Calculated properties

Compound	Case	Method	Remark	Optical effective mass of the valence-band holes [mₑ]	Unscreened plasma energy ħω_p [eV]
As-doped γ-InSe (space group R3m), 3.12% As on the Se sublattice, 5.3×10²⁰ cm⁻³	bulk van der Waals crystal, ordered neutral dopants on the site next to 3 In in the layer's lower half along z, lattice fixed at undoped-host r2SCAN+rVV10 values, 3m site, without spin-orbit coupling	LAK on r²SCAN+rVV10 geometries	the same calculation in HSE06 missed its lab check; another form is close in energy, and other methods may prefer it; the mass is rough, as the band is strongly mixed	0.577	1.13
beryllium-doped AlP (F-43m) with a dopant concentration of 3.8×10²⁰ atoms/cm³ (1.56% of the aluminum replaced)	neutral dopants arranged periodically, fixed undoped r2SCAN cell, without spin-orbit interaction	TASK on r²SCAN geometries	the same calculation in HSE06 missed its lab check	0.644	0.902
diamond (Fd-3m) with B on 3.12% of the C sites (5.5×10²¹ cm⁻³)	periodic array of neutral dopants, at the undoped r2SCAN lattice, no spin-orbit coupling	r²SCAN	the same calculation in HSE06 missed its lab check	0.567	3.67
cadmium-doped AlP (F-43m) with a dopant concentration of 7.6×10²⁰ atoms/cm³ (3.12% of the aluminum replaced)	neutral dopants arranged periodically, fixed undoped r2SCAN cell, without spin-orbit interaction	HSE06 on r²SCAN geometries	this method missed its lab check; the mass is rough, as the band is strongly mixed	0.646	1.27